DFT results

PBE gives CaCdC$_{2}$O$_{6}$ (R$\bar{3}$, No. 148) (remark: doubtful: it includes the strain energy of another functional's geometry) an enthalpy of mixing ΔH$_{mix}$ from the R$\bar{3}$c end members CaCO$_{3}$ and CdCO$_{3}$ of -0.808 meV atom⁻¹.